Computed values

compound, system, theory, energy of the next electron configuration found above the lowest (0.8 Å apart) [eV], energy of the next electron configuration found above the lowest (0.9 Å apart) [eV], energy of the next electron configuration found above the lowest (1 Å apart) [eV], energy of the next electron configuration found above the lowest (1.1 Å apart) [eV], energy of the next electron configuration found above the lowest (1.2 Å apart) [eV], energy of the next electron configuration found above the lowest (1.3 Å apart) [eV]
isolated Tc⁰–Re⁰ atom pair, putative electronic ground state, scalar-relativistic r2SCAN, 0.23, 0.53, 0.48, 0.13, 0.08, 0.19